First-principles data

HSE06 gives wurtzite-type GaN with ytterbium substituted on 25% of the cation sites (0 GPa, Ga<sub>36</sub>Yb<sub>12</sub>N<sub>48</sub> quasirandom supercell, single configuration) (remark: the same calculation in r2SCAN+rVV10 missed its lab check) an optical dielectric constant normal to the c-axis of 5.38 and an ε<sub>∞</sub> parallel to c of 5.49. r²SCAN predicts that wurtzite-type AlN with boron substituted on 16.7% of the cation sites (0 GPa, Al<sub>40</sub>B<sub>8</sub>N<sub>48</sub> quasirandom supercell, single configuration) (remark: the same calculation in r2SCAN+rVV10 missed its lab check) has an optical dielectric constant normal to the c-axis of 4.32 and an ε<sub>∞</sub> parallel to c of 4.50. r2SCAN+rVV10 gives wurtzite-type GaN with boron substituted on 20.8% of the cation sites (0 GPa, Ga<sub>38</sub>B<sub>10</sub>N<sub>48</sub> quasirandom supercell, single configuration) (remark: this method missed its lab check) an optical dielectric constant normal to the c-axis of 5.33 and an ε<sub>∞</sub> parallel to c of 5.58. r²SCAN gives wurtzite AlN with Ca on 16.7% of the cation sites and Ta on 8.33% of the cation sites (stress-free, one quasi-random Al36Ca8Ta4N48 cell) (remark: the same calculation in r2SCAN+rVV10 missed its lab check) an optical dielectric constant normal to the c-axis of 4.79 and an ε<sub>∞</sub> parallel to c of 4.95. PBEsol gives Ca-Ta co-doped wurtzite GaN with 16.7% Ca and 8.33% Ta on the cation sites (0 GPa, Ga<sub>36</sub>Ca<sub>8</sub>Ta<sub>4</sub>N<sub>48</sub> quasirandom supercell, single configuration) (remark: the same calculation in r2SCAN+rVV10 missed its lab check) an optical dielectric constant normal to the c-axis of 6.32 and an ε<sub>∞</sub> parallel to c of 6.45. PBEsol gives Ga-La co-doped wurtzite AlN with 12.5% Ga and 12.5% La on the cation sites (0 GPa, Al<sub>36</sub>Ga<sub>6</sub>La<sub>6</sub>N<sub>48</sub> quasirandom supercell, single configuration) (remark: the same calculation in r2SCAN+rVV10 missed its lab check) an optical dielectric constant normal to the c-axis of 5.59 and an ε<sub>∞</sub> parallel to c of 5.73. r²SCAN gives Ca/O co-substituted wurtzite Al<sub>0.75</sub>Sc<sub>0.25</sub>N (2.08% of cation sites Ca, 2.08% of anion sites O) (0 GPa, Al<sub>35</sub>Sc<sub>12</sub>CaN<sub>47</sub>O quasirandom supercell, single configuration) (remark: the same calculation in r2SCAN+rVV10 missed its lab check) an optical dielectric constant normal to the c-axis of 4.78 and an ε<sub>∞</sub> parallel to c of 4.96. PBEsol gives wurtzite-type Al<sub>0.83</sub>Sc<sub>0.17</sub>N with lutetium substituted on 16.7% of the cation sites (0 GPa, Al<sub>32</sub>Sc<sub>8</sub>Lu<sub>8</sub>N<sub>48</sub> quasirandom supercell, single configuration) (remark: the same calculation in r2SCAN+rVV10 missed its lab check) an optical dielectric constant normal to the c-axis of 5.45 and an ε<sub>∞</sub> parallel to c of 5.71. LDA predicts that wurtzite-type AlN with boron substituted on 16.7% of the cation sites ((0001) growth plane, -2% biaxial strain, disorder represented by a single quasi-random Al<sub>40</sub>B<sub>8</sub>N<sub>48</sub> supercell) (remark: the same calculation in r2SCAN+rVV10 missed its lab check) has an optical dielectric constant normal to the c-axis of 4.55 and an ε<sub>∞</sub> parallel to c of 4.83. PBEsol gives Li-Sc co-doped wurtzite ZnO with 8.33% Li and 8.33% Sc on the cation sites (0 GPa, Zn<sub>40</sub>Li<sub>4</sub>Sc<sub>4</sub>O<sub>48</sub> quasirandom supercell, single configuration) (remark: the same calculation in r2SCAN+rVV10 missed its lab check) an optical dielectric constant normal to the c-axis of 4.65 and an ε<sub>∞</sub> parallel to c of 4.71. PBEsol gives wurtzite-type AlN substituted with beryllium on 12.5% of the cation sites and compensating nitrogen vacancies on 4.17% of the nitrogen sites (0 GPa, Al<sub>42</sub>Be<sub>6</sub>N<sub>46</sub> quasirandom supercell, single configuration) (remark: the same calculation in r2SCAN+rVV10 missed its lab check) an optical dielectric constant normal to the c-axis of 4.55 and an ε<sub>∞</sub> parallel to c of 4.78. PBEsol predicts that wurtzite-type Al<sub>0.67</sub>Sc<sub>0.33</sub>N substituted with beryllium on 12.5% of the cation sites and compensating nitrogen vacancies on 4.17% of the nitrogen sites (0 GPa, Al<sub>26</sub>Sc<sub>16</sub>Be<sub>6</sub>N<sub>46</sub> quasirandom supercell, single configuration) (remark: the same calculation in r2SCAN+rVV10 missed its lab check) has an optical dielectric constant normal to the c-axis of 5.54 and an ε<sub>∞</sub> parallel to c of 5.97. PBEsol gives Mg-Ti co-doped wurtzite AlN with 4.17% Mg and 4.17% Ti on the cation sites (0 GPa, Al<sub>44</sub>Mg<sub>2</sub>Ti<sub>2</sub>N<sub>48</sub> quasirandom supercell, single configuration) (remark: the same calculation in r2SCAN+rVV10 missed its lab check) an optical dielectric constant normal to the c-axis of 4.74 and an ε<sub>∞</sub> parallel to c of 5.02. PBEsol gives wurtzite GaN with Sc on 41.7% of the cation sites ((0001) film at +1% biaxial strain, one quasi-random Ga28Sc20N48 cell) (remark: the same calculation in r2SCAN+rVV10 missed its lab check) an optical dielectric constant normal to the c-axis of 6.37 and an ε<sub>∞</sub> parallel to c of 6.63. LDA predicts that Zn-Hf co-doped wurtzite AlN with 8.33% Zn and 8.33% Hf on the cation sites ((0001) growth plane, +1% biaxial strain, disorder represented by a single quasi-random Al<sub>40</sub>Zn<sub>4</sub>Hf<sub>4</sub>N<sub>48</sub> supercell) (remark: the same calculation in r2SCAN+rVV10 missed its lab check) has an optical dielectric constant normal to the c-axis of 4.96 and an ε<sub>∞</sub> parallel to c of 5.27. HSE06 predicts that B4-type AlN with 25% of its cation sites occupied by La, columnar dopant ordering along the c axis (fully relaxed Al<sub>36</sub>La<sub>12</sub>N<sub>48</sub> supercell) (remark: the same calculation in r2SCAN+rVV10 missed its lab check) has an optical dielectric constant normal to the c-axis of 5.32 and an ε<sub>∞</sub> parallel to c of 5.14. LDA predicts that wurtzite Al0.75Sc0.25N with Zr on 6.25% of the cation sites and compensating vacancies on 2.08% of the cation sites ((0001) film at -3% biaxial strain, one quasi-random Al32Sc12Zr3N48 cell) (remark: the same calculation in r2SCAN+rVV10 missed its lab check) has an optical dielectric constant normal to the c-axis of 5.44 and an ε<sub>∞</sub> parallel to c of 5.74. HSE06 gives wurtzite-type GaN with lanthanum substituted on 8.33% of the cation sites (0 GPa, Ga<sub>44</sub>La<sub>4</sub>N<sub>48</sub> quasirandom supercell, single configuration) (remark: the same calculation in r2SCAN+rVV10 missed its lab check) an optical dielectric constant normal to the c-axis of 5.43 and an ε<sub>∞</sub> parallel to c of 5.54. PBEsol gives wurtzite-type AlN with gallium substituted on 16.7% of the cation sites (0 GPa, Al<sub>40</sub>Ga<sub>8</sub>N<sub>48</sub> quasirandom supercell, single configuration) (remark: the same calculation in r2SCAN+rVV10 missed its lab check) an optical dielectric constant normal to the c-axis of 4.73 and an ε<sub>∞</sub> parallel to c of 4.94. r²SCAN gives wurtzite AlN with In on 16.7% of the cation sites and Y on 16.7% of the cation sites (stress-free, one quasi-random Al32In8Y8N48 cell) (remark: the same calculation in r2SCAN+rVV10 missed its lab check) an optical dielectric constant normal to the c-axis of 5.08 and an ε<sub>∞</sub> parallel to c of 5.24. HSE06 gives wurtzite-type ZnO with cadmium substituted on 8.33% of the cation sites (0 GPa, Zn<sub>44</sub>Cd<sub>4</sub>O<sub>48</sub> quasirandom supercell, single configuration) (remark: the same calculation in r2SCAN+rVV10 missed its lab check) an optical dielectric constant normal to the c-axis of 3.81 and an ε<sub>∞</sub> parallel to c of 3.86. PBEsol predicts that cation-deficient wurtzite ZnO with 4.17% of cation sites vacant to compensate Ge on 4.17% of cation sites (0 GPa, Zn<sub>44</sub>Ge<sub>2</sub>O<sub>48</sub> quasirandom supercell, single configuration) (remark: the same calculation in r2SCAN+rVV10 missed its lab check; the gap is narrow, which makes responses unsure) has an optical dielectric constant normal to the c-axis of 5.07 and an ε<sub>∞</sub> parallel to c of 5.13. PBEsol predicts that wurtzite-type GaN with boron substituted on 8.33% of the cation sites ((0001) growth plane, +3% biaxial strain, disorder represented by a single quasi-random Ga<sub>44</sub>B<sub>4</sub>N<sub>48</sub> supercell) (remark: the same calculation in r2SCAN+rVV10 missed its lab check) has an optical dielectric constant normal to the c-axis of 6.15 and an ε<sub>∞</sub> parallel to c of 6.08. r2SCAN+rVV10 gives Mg-Hf co-doped wurtzite AlN with 16.7% Mg and 16.7% Hf on the cation sites ((0001) growth plane, -1% biaxial strain, disorder represented by a single quasi-random Al<sub>32</sub>Mg<sub>8</sub>Hf<sub>8</sub>N<sub>48</sub> supercell) (remark: this method missed its lab check) an optical dielectric constant normal to the c-axis of 4.76 and an ε<sub>∞</sub> parallel to c of 5.00.